Simulation summary

According to harmonic transition-state theory on optB88-vdW//rev-vdW-DF2, the reaction Mo((CH3)3CN)2(N(CH3)2)2* + O* → Mo((CH3)3CN)2(CH3NCH2)(N(CH3)2)* + OH* on Mo(321) (remark: the same calculation in rev-vdW-DF2 missed its lab check on barriers; only an estimate, as no saddle converged) has a log10 of the forward rate constant in s⁻¹ at 200 °C, per site at unit coverages of 0.6, a log10 of the forward rate constant in s⁻¹ at 300 °C, per site at unit coverages of 2.6, a log10 of the forward rate constant in s⁻¹ at 400 °C, per site at unit coverages of 3.9 and a lg(k_rev/s⁻¹) at 300 °C, site-normalised, unit coverages of -2.0.